| formula | system | theory | remark | harmonic vibrational frequency (intensity-weighted average) [cm-1] |
|---|---|---|---|---|
| α-cristobalite SiO2(101) with 4.9 single silanols per nm² | band of the bend of OH bonded to Si (mixed with the Si-O stretch of OH bonded to Si; motion of the slab's own bonds; 3 modes per cell) at the reacting site before the step O-H* + Si(nPr)(OMe)3 → O-Si(nPr)(OMe)2* + MeOH, 1.6 nm² cell | DFT-PBEsol | such values missed their lab check in r2SCAN+rVV10 | 992 |